## cubic calcium hafnate, at 4 GPa
WC results
remark: doubtful
hole effective mass (harmonic mean over directions): 1.253 m₀

## PbSb2O6 (P-31m), +2.4% biaxial strain in the (10-10) plane
rev-vdW-DF2 results
hole effective mass (harmonic mean over directions): 0.710 m₀
energy relative to the unstrained structure: 7.720 meV/atom
⟨σ$_∥$⟩ (tension positive): 3.162 GPa

## trigonal Ga$_2$AlAs$_3$ (P3m1)
DFT (r2SCAN) results
hole effective mass (harmonic mean over directions): 0.170 m₀

## monoclinic ScInSi$_2$O$_7$ (C2)
DFT (PBE) results
hole effective mass (harmonic mean over directions): 2.351 m₀

## 4H-silicon (P6$_3$/mmc), +3% biaxial strain in the (11-20) plane, other dimensions held
GFN1-xTB (tight binding) results
hole effective mass (harmonic mean over directions): 0.397 m₀
energy relative to the unstrained structure: 21.76 meV/atom
⟨σ$_∥$⟩ (tension positive): 4.727 GPa
experimental value: unstrained Si (phase not stated): hole mass = 0.16 m_e (smallest effective mass)

## monoclinic BiSbSTe$_2$ (Cm)
DFT (PBEsol) results
remark: doubtful: the gap is so narrow that the bands may be inverted
hole effective mass (harmonic mean over directions): 0.174 m₀

## orthorhombic KO$_3$Cl (Pnma)
DFT (PBE) results
remark: doubtful
hole effective mass (harmonic mean over directions): 7.466 m₀

## cubic strontium titanate, -2% uniaxial strain along [110]
r²SCAN+rVV10 results
remark: doubtful
hole effective mass (harmonic mean over directions): 1.146 m₀

## orthorhombic InGaAlP$_3$ (Imm2)
DFT (PBEsol) results
hole effective mass (harmonic mean over directions): 0.217 m₀

## hexagonal BaSr$_2$Cl$_6$ (P$\bar{6}$), -3% biaxial strain in the (0001) plane
DFT (r2SCAN) results
remark: doubtful
hole effective mass (harmonic mean over directions): 1.336 m₀

## tetragonal Pb$_2$SnTiO$_6$ (P4/mmm)
DFT (PBEsol) results
hole effective mass (harmonic mean over directions): 0.467 m₀

## orthorhombic bismuth niobate (Cmmm)
LAK results
hole effective mass (harmonic mean over directions): 0.381 m₀

## monoclinic SnSi$_3$O$_8$ (P2/m)
DFT (PBEsol) results
hole effective mass (harmonic mean over directions): 1.420 m₀

## monoclinic YSc$_2$GaN$_4$ (Cm), at 4 GPa
DFT (PBE) results
hole effective mass (harmonic mean over directions): 0.520 m₀

## rhombohedral LiAgTaNbO$_6$ (R3), on the lattice of NaLiTaNbO6
DFT (PBE) results
remark: doubtful
hole effective mass (harmonic mean over directions): 2.014 m₀

## ZnSe (R3m), +0.5% biaxial strain in the (0001) plane
PBE+D4 results
hole effective mass (harmonic mean over directions): 0.242 m₀
experimental value: unstrained ZnSe (zincblende, F-43m): hole mass = 0.6 m_e (300 K)

## hexagonal CaReH$_9$ (P6$_3$/mmc)
DFT-LDA results
hole effective mass (harmonic mean over directions): 0.463 m₀

## ScNbO4 (Pmn21)
DFT (PBEsol) results
hole effective mass (harmonic mean over directions): 2.231 m₀

## monoclinic GeSi$_3$O$_8$ (C2/m)
PBE+D3(BJ) results
hole effective mass (harmonic mean over directions): 1.276 m₀

## PbSnO2 (P4mm)
rev-vdW-DF2 results
hole effective mass (harmonic mean over directions): 1.949 m₀

## orthorhombic WMoO$_6$ (Cmmm)
DFT (PBEsol) results
remark: doubtful: the gap is so narrow that the bands may be inverted
hole effective mass (harmonic mean over directions): 1.925 m₀

## monoclinic TaIrO$_4$ (P2$_1$/c)
DFT (PBE) results
remark: doubtful: the gap is so narrow that the bands may be inverted
hole effective mass (harmonic mean over directions): 0.941 m₀

## CrF3 (R-3c)
WC results
hole effective mass (harmonic mean over directions): 3.134 m₀
largest on-site spin moment: 2.779 Bohr magnetons
experimental value: ordered moment = 3 μB (rhombohedral VF3 type, for Cr, neutron diffraction)

## AlCu2InO4 (P2/m)
DFT (PBE) results
remark: doubtful
hole effective mass (harmonic mean over directions): 1.213 m₀